formula; symmetry; system; method; remark; result
interstitial La in amorphous LaAlO3; -; in charge state +2, EF = (E_VBM + E_CBM)/2, averaged over the most favourable site per cell; DD-PBE0 on r2SCAN geometries; "not checked against measurements; a learned potential made the glass; charge or spin leaves the guest in some cells"; solution energy relative to a free La atom -7.09 eV
InGaZnO4 in the amorphous phase; -; "O atom (bonded to 1 In, 1 Ga and 1 Zn; to 1 In, 1 Ga and 2 Zn without the defect; 2.05 Å from the defect) at an O vacancy (charge 0; the missing O was bonded to 2 In, 1 Ga and 1 Zn; nearest metals In at 1.9 Å, Zn at 2.0 Å, Ga at 2.0 Å, In at 2.1 Å and Zn at 3.3 Å)"; HSE06 on r2SCAN geometries; "such values missed their lab check; a learned potential made the glass"; ¹⁷O quadrupolar coupling constant C_Q 5.19 MHz
aqueous oxidation of the Si-Si bond of Si(GeH3)2(OH)-SiH3 (a cluster model of SiGe) by peracetic acid; -; explicit solvation by 3 extra waters, 1 molar etchant, oxidation in more than one elementary step; PBE0-D3(BJ)/SMD//B3LYP-D4; "this method missed its lab check; the change with temperature is unreliable"; log10 of the reaction rate per bond in 1/s from the Eyring equation at 80 °C with 1 M etchant -0.5
AlH2Cp adsorbed on Al/Ni-terminated NiAl(110); -; -; RPBE//rev-vdW-DF2; "the same calculation in rev-vdW-DF2 missed its lab check; some starts fell apart, so it may be short-lived"; "formation energy (against AlH2Cp(g)) -1.29 eV; formation energy w.r.t. Al(s) + CH4(g) + H2(g) 5.87 eV"
gas-phase reaction LaCp2(vinyl) → LaCp2 + vinyl; -; -; a collision-limit estimate on CCSD(T)//PBE0-D3(BJ); "not checked against measurements; a large T1 diagnostic"; "log10(k∞,max/s⁻¹) at 200 °C -18.7; log10(k∞,max/s⁻¹) at 300 °C -12.2; log10(k∞,max/s⁻¹) at 400 °C -7.7"
Ag in place of one Rh atom 0.5 Å below the Si-terminated MnP-type RhSi(011) surface; -; axes b < a < c; rev-vdW-DF2; this method missed its lab check on pure metals; "reaction energy ΔE for host + Ag(s) → Ag-substituted host + Rh(s) 1.55 eV; segregation energy relative to the equivalent site 3.3 Å below the surface (negative if this site is favored) -0.46 eV"
amorphous Al2SiO5; -; one H2 molecule, at one cell's bottleneck, in a ring of 2 Al, 3 Si and 5 O atoms, centred 1.64 Å from the nearest atom of the undisturbed glass, closest contact H to O 2.00 Å; rev-vdW-DF2 on r2SCAN+rVV10 geometries; "not checked against measurements; a learned potential made the glass"; "activation energy of permeability (peak of the lowest-barrier path across the glass, gas-phase reference) 1.33 eV; overall diffusion barrier along the optimal minimum-energy path (MEP) through the glass, referenced to the lowest-energy site 1.25 eV"
amorphous In-Ga-Zn oxide (In:Ga:Zn = 4:2:3); -; "In atom (bonded to 5 O; 2.49 Å from the defect) at an O vacancy (charge 0; the missing O was bonded to 2 In and 2 Ga; nearest metals Ga at 1.5 Å, Ga at 1.9 Å, In at 2.4 Å, In at 2.5 Å and Zn at 3.5 Å)"; r2SCAN meta-GGA; "not checked against measurements; a learned potential made the glass; it may ionize in a larger cell; with the core hole its sign may differ"; "In 1s BE shift (initial state only) vs. mean In BE of the defect-free film 0.16 eV; initial-state ΔBE(In 1s) vs. the same atom without the defect 0.09 eV"
amorphous indium gallium zinc oxide with an atomic ratio of In:Ga:Zn = 1:1:4; -; "O atom (bonded to 1 In, 1 Ga and 2 Zn; 3.00 Å from the defect) at an O vacancy (charge +2; the missing O was bonded to 1 In and 3 Zn; nearest metals In at 1.6 Å, Zn at 2.5 Å, Zn at 2.5 Å, Zn at 2.7 Å and Ga at 3.0 Å)"; r2SCAN meta-GGA; "not checked against measurements; a learned potential made the glass; without the cell's charged background, about 0.2 eV higher per unit of positive charge; with the core hole its sign may differ"; "O 1s BE shift (initial state only) vs. mean O BE of the defect-free film 0.71 eV; initial-state ΔBE(O 1s) vs. the same atom without the defect 0.33 eV"
V_Al at a (11-20) 180° domain wall in wurtzite AlN; -; IDB in the armchair configuration, defect charge q = -3, DW area of 107 Å² per defect; r2SCAN+rVV10; "not checked against measurements; uncorrected for its images' field, which can attract the wall"; "energy of attraction between the defect and the domain wall (negative if they repel) 0.412 eV; absolute value of the defect energy difference between the two domains 0.000 eV"
an adlayer of EtCp on Ni/Si-terminated NiSi(111); -; 1.54 nm² cell; rev-vdW-DF2; -; "WF at 2.6 per nm² 3.70 eV; mean Bader charge per adsorbate at 2.6 per nm² -1.76 e; WF at 3.2 per nm² 3.73 eV; mean Bader charge per adsorbate at 3.2 per nm² -1.31 e"
CH3F adsorbed on hydroxylated α-Al2O3(0001), with 15.3 bridging OH per nm²; -; coverage 0.73 per nm², intact; r2SCAN+rVV10 in VASP; not checked against measurements; adsorption energy (negative if bound) -0.34 eV
transition state of the gas-phase oxygen transfer Ru(C6H6) + N2O → RuO(C6H6) + N2; -; reaction path with spin multiplicity 3, step 2 of 2; ωB97X-D3(BJ); -; "magnitude of ν_imag 622 cm^-1; Ru···N separation in the additional bonding contact between the reactants 2.23 Å; Mayer bond index of the additional Ru–N bond joining the two reactants 0.38; Hirshfeld group charge Q of the atoms originating from the first reactant 0.36 e; net spin population (α − β) on the first reactant moiety 1.03"
activated complex of the gas-phase reaction in which SiH4 silylates Ni(CH2CHCH2)2 to yield Ni(CH2CHCH2)(SiH3) and CH3CHCH2; -; singlet reaction channel; ωB97X-D3(BJ); -; "magnitude of ν_imag 712 cm^-1; Ni···H separation in the additional bonding contact between the reactants 1.48 Å; Mayer bond index of the additional Ni–H bond joining the two reactants 0.56; C···Si separation in the additional bonding contact between the reactants 2.55 Å; Mayer bond index of the additional C–Si bond joining the two reactants 0.33; Hirshfeld group charge Q of the atoms originating from the first reactant 0.10 e"
NaTl-type LiCd; Fd-3m; r2SCAN structure; PBEsol + Boltzmann transport with a constant mean free path; the same calculation in r2SCAN missed its lab check; ordinary RH (295 K, B → 0) 0.655 ×10⁻¹⁰ m³/C
3C-carborundum; No. 216; Bi_Si center, charge state +1, free-carrier scattering neglected, defect concentration 1 × 10²⁰ cm⁻³; HSE06 (partly with r2SCAN force constants) + T-matrix and Boltzmann transport; "the same calculation in r2SCAN missed its lab check on dopants that give free carriers; the defect's scattering is probably a little low; from a small supercell, whose images affect the defect strongly"; lattice thermal conductivity at 300 K with defect scattering from force-constant changes only 385 W m-1 K-1